First-principles data

According to r²SCAN+rVV10 with HSE06 band edges, zinc-blende ZnTe(111)A on trigonal SrMg<sub>2</sub>As<sub>2</sub>(0001), fit 4 has a valence band offset E<sub>v</sub>(ZnTe) − E<sub>v</sub>(SrMg<sub>2</sub>As<sub>2</sub>) of -0.0266 eV and a conduction band offset E<sub>c</sub>(ZnTe) − E<sub>c</sub>(SrMg<sub>2</sub>As<sub>2</sub>) of 0.149 eV. According to r²SCAN+rVV10 with HSE06 band edges, rhombohedral Al<sub>2</sub>O<sub>3</sub>(01-12) on orthorhombic SrSi<sub>6</sub>N<sub>8</sub>(010), fit 2 has a valence band offset E<sub>v</sub>(Al<sub>2</sub>O<sub>3</sub>) − E<sub>v</sub>(SrSi<sub>6</sub>N<sub>8</sub>) of -2.84 eV and a conduction band offset E<sub>c</sub>(Al<sub>2</sub>O<sub>3</sub>) − E<sub>c</sub>(SrSi<sub>6</sub>N<sub>8</sub>) of 0.914 eV. At the r²SCAN+rVV10 with HSE06 band edges level, P-421m BaSe3(001) on Fd-3m La2Zr2O7(110) shows a valence band offset E<sub>v</sub>(BaSe<sub>3</sub>) − E<sub>v</sub>(La<sub>2</sub>Zr<sub>2</sub>O<sub>7</sub>) of 1.26 eV and a conduction band offset E<sub>c</sub>(BaSe<sub>3</sub>) − E<sub>c</sub>(La<sub>2</sub>Zr<sub>2</sub>O<sub>7</sub>) of -2.43 eV. According to r²SCAN+rVV10 with HSE06 band edges, R-3 MnTiO3(10-14) on I4/mmm Ba2ZrS4(001) has a valence band offset E<sub>v</sub>(MnTiO<sub>3</sub>) − E<sub>v</sub>(Ba<sub>2</sub>ZrS<sub>4</sub>) of -0.489 eV and a conduction band offset E<sub>c</sub>(MnTiO<sub>3</sub>) − E<sub>c</sub>(Ba<sub>2</sub>ZrS<sub>4</sub>) of 1.51 eV. At the r²SCAN+rVV10 with HSE06 band edges level, tetragonal Sr<sub>3</sub>Ti<sub>2</sub>O<sub>7</sub>(001) on cubic Ge(100) shows a valence band offset E<sub>v</sub>(Sr<sub>3</sub>Ti<sub>2</sub>O<sub>7</sub>) − E<sub>v</sub>(Ge) of -3.55 eV and a conduction band offset E<sub>c</sub>(Sr<sub>3</sub>Ti<sub>2</sub>O<sub>7</sub>) − E<sub>c</sub>(Ge) of -0.773 eV. According to r²SCAN+rVV10 with HSE06 band edges, cubic Ar(111) on 6H SiC(0001)B has a valence band offset E<sub>v</sub>(Ar) − E<sub>v</sub>(SiC) of -5.26 eV and a conduction band offset E<sub>c</sub>(Ar) − E<sub>c</sub>(SiC) of 2.24 eV. At the r²SCAN+rVV10 with HSE06 band edges level, orthorhombic KAs(010) on cubic InP(110) shows a valence band offset E<sub>v</sub>(KAs) − E<sub>v</sub>(InP) of 0.967 eV and a conduction band offset E<sub>c</sub>(KAs) − E<sub>c</sub>(InP) of 0.931 eV. According to r²SCAN+rVV10 with HSE06 band edges, tetragonal BaSrTi<sub>2</sub>O<sub>6</sub>(100) [perovskite (110)] on cubic AlP(110) has a valence band offset E<sub>v</sub>(BaSrTi<sub>2</sub>O<sub>6</sub>) − E<sub>v</sub>(AlP) of -2.71 eV and a conduction band offset E<sub>c</sub>(BaSrTi<sub>2</sub>O<sub>6</sub>) − E<sub>c</sub>(AlP) of -1.67 eV. According to r²SCAN+rVV10 with HSE06 band edges, I41/a CaMoO4(001) on P21/c TaON(100) has a valence band offset E<sub>v</sub>(CaMoO<sub>4</sub>) − E<sub>v</sub>(TaON) of -2.07 eV and a conduction band offset E<sub>c</sub>(CaMoO<sub>4</sub>) − E<sub>c</sub>(TaON) of -0.324 eV. At the r²SCAN+rVV10 with HSE06 band edges level, trigonal CaMg<sub>2</sub>Bi<sub>2</sub>(10-11) on trigonal Te(10-10) shows a valence band offset E<sub>v</sub>(CaMg<sub>2</sub>Bi<sub>2</sub>) − E<sub>v</sub>(Te) of 0.480 eV and a conduction band offset E<sub>c</sub>(CaMg<sub>2</sub>Bi<sub>2</sub>) − E<sub>c</sub>(Te) of 0.638 eV. At the r²SCAN+rVV10 with HSE06 band edges level, tetragonal CsAgO(110) on tetragonal SrWO<sub>4</sub>(001) shows a valence band offset E<sub>v</sub>(CsAgO) − E<sub>v</sub>(SrWO<sub>4</sub>) of 2.66 eV and a conduction band offset E<sub>c</sub>(CsAgO) − E<sub>c</sub>(SrWO<sub>4</sub>) of -0.560 eV. According to r²SCAN+rVV10 with HSE06 band edges, rhombohedral NaNO<sub>3</sub>(0001) on hexagonal MoSe<sub>2</sub>(0001) has a valence band offset E<sub>v</sub>(NaNO<sub>3</sub>) − E<sub>v</sub>(MoSe<sub>2</sub>) of -2.40 eV and a conduction band offset E<sub>c</sub>(NaNO<sub>3</sub>) − E<sub>c</sub>(MoSe<sub>2</sub>) of 1.33 eV.